Simulation summary

Within r2SCAN+rVV10, the band of the bend of OH bonded to two Zr (mixed with the rock of CH3 bonded to Si; the lower in wavenumber of 2 such; 3 modes per cell) at the reacting site after the step O-H* + SiMe3(NMe2) → O-SiMe3* + HNMe2 on hydroxylated m-ZrO2(001) with 7.5 bridging OH/nm² (1.1 nm² supercell) (remark: not checked against measurements; the product may have lower forms; less sure, as it couples to atoms that were held) is found to have an absolute IR intensity A per cell (E-field perpendicular to the surface) of 33 km/mol. Within TASK on r2SCAN geometries, Cd-site-doped CdTe (F-43m) with 9.0×10²⁰ Li atoms per cm³ (6.25% of that sublattice) (neutral dopants in a periodic supercell, lattice constants fixed at the undoped r2SCAN+rVV10 values, without SOC) (remark: not checked against measurements) is found to have a ratio of doped to pristine band group velocity at the Fermi level, with supercell folding corrected for of 0.94, an unfolded-band spectral weight at k_F of 96 %, a projection of the band onto Li atoms at the Fermi surface of 0.4 % and a projected weight of the undoped band on the atom to be replaced, at the Fermi surface of 1.1 %. Within r2SCAN + T-matrix and Boltzmann transport, the chlorine interstitial (Cl(i)) in 4H-SiC (4H, q = +1, without phonon-carrier scattering, n_def = 1×10²⁰ cm⁻³) (remark: this method missed its lab check on dopants that give free carriers; the defect's scattering is probably a little low) is found to have a 300 K lattice thermal conductivity k_⊥c of 220 W m⁻¹ K⁻¹ and a lattice thermal conductivity along the c axis at 300 K of 192 W m⁻¹ K⁻¹. Within LAK on r2SCAN geometries, a Zn atom (neighbours O at 1.94, 1.95, 2.01, 2.35 and 2.41 Å; nearest metal Zn at 3.00 Å; 2.47 Å from the defect) at interstitial H (charge +1; as a hydroxyl; nearest metals Zn at 2.4 Å, Zn at 2.5 Å, Zn at 2.5 Å, In at 2.6 Å and Zn at 2.6 Å) in amorphous In-Zn oxide (In:Zn = 1:2) (remark: such values missed their lab check; a learned potential made the glass) is found to have a ⁶⁷Zn C_Q of 39.6 MHz and an EFG asymmetry parameter η of 0.27. Within DFT-r2SCAN, an O atom (bonded to 2 Ga and 1 Zn; 3.92 Å from the defect) at interstitial H (charge -1; as H on metal; nearest metals Ga at 1.7 Å, Ga at 1.9 Å, Ga at 2.7 Å, Ga at 3.3 Å and Ga at 3.4 Å) in non-crystalline Ga-Zn oxide of metal composition Ga:Zn = 5:1 (remark: such values missed their lab check; a learned potential made the glass; usually not the lowest form at this charge) is found to have an electric quadrupole coupling constant C_Q of the O-17 nucleus of 5.74 MHz and an EFG asymmetry parameter η of 0.23. Si-doped MgZnO2 (Pmc2₁), 6.25% Si_Zn, 1.3×10²¹ cm⁻³ (ordered alloy, neutral dopants in a periodic supercell, undoped r2SCAN lattice parameters, without SOC) was studied in TASK on r2SCAN geometries (remark: the same calculation in HSE06 missed its lab check), where its calculated dopant-induced band-gap change ΔE_g between host-derived band edges equals -0.236 eV. The band of the Ge-O stretch of OH bonded to Ge (4 modes per cell) at the reacting site before the step O-H* + HfCl4 → O-HfCl3* + HCl on germanium (100)-(2×1) surface with one OH group and one hydrogen atom per dimer and the groups lined up on one side of the row (1.3 nm² supercell) was studied in rev-vdW-DF2 (remark: not checked against measurements), where its absolute IR intensity A per cell (E-field perpendicular to the surface) equals 89 km/mol. a short-circuited Mo(110)/Hf0.5Zr0.5O2(001)/Mo(110) capacitor with a polar Pca2_1 film (8-cation-plane film, ordered cation arrangement, bcc Mo electrodes strained in-plane to match the film, sharp interfaces, single domain, P referenced to the cubic fluorite phase and pointing up, H interstitial between cation planes 2 and 3 counted from the bottom, 1 per 79 Å², charge-neutral supercell) was studied in r2SCAN+rVV10 (remark: not checked against measurements), where its added-H formation energy with H2 at 0 K as reference, no corrections equals 1.22 eV, its electrons transferred from defect to bottom-electrode atoms (Bader) equals 0.20, its number of electrons accepted from the defect by the atoms of the top electrode itself, from Bader charge analysis equals 0.05 and its Bader charge of the added H equals 0.60 e. A Ge atom (bonded to 1 H at 1.51 Å, 1 O at 1.76 Å and 2 Ge at 2.43 to 2.45 Å; 0.9 Å into the Ge from the interface) in a stack of GeO2/Ge(001) stack was studied in PBEsol ΔSCF on HSE06 geometries (remark: atoms' shifts narrowly missed their lab check; one small model of the interface), where its ΔBE(Ge 2p) vs. the mean in the Ge interior equals 0.31 eV, its Ge 2p binding-energy shift in the initial-state approximation, referenced to the mean line inside the germanium equals -0.18 eV and its ΔBE(Ge 2p) from final-state screening (vs. germanium interior average) equals 0.49 eV. substitutional Se replacing the dangling-bond N of the Ga3 back-bonded site near the Al2SiO5–GaN(0001) interface (N-face GaN(000-1)/Al2SiO5, interface no. 2, 1.2 Å on the GaN side) was studied in HISS (remark: one site in one model; includes a wider rearrangement of the stack; not checked against measurements), where its passivation reaction energy (negative if exothermic) exchanging atoms with trigonal Se and N2 molecules (Fermi level at mid-gap of GaN) equals -1.39 eV. Within r2SCAN+rVV10, the reaction Zr* + 4 F* + Hacac(g) → Zr vacancy + ZrF3(acac)(g) + HF(g) at a top Zr atom (originally bonded to 6 F; already out on the surface, 6.4 Å from its lattice site) on fluorinated (-111) surface of monoclinic ZrO2 with 18.0 F atoms per nm² (rebuilt surface geometry, in-plane cell area 1.33 nm²) (remark: this method missed its lab check on which materials etch; the surface has many rebuilt forms, and lower ones may exist; the surface is metastable, as it has a lower form) is found to have a net reaction energy per atom removed of 2.30 eV. Within B2GP-PLYP-D3(BJ)//ωB97X-D3(BJ), the gas-phase reaction MoCl5(hmds) + e⁻ → MoCl5⁻ + hmds (hmds: bis(trimethylsilyl)amido) (remark: not checked against measurements; the double hybrid and the other functionals disagree) is found to have a thermochemical threshold E_th(0 K) of -1.82 eV.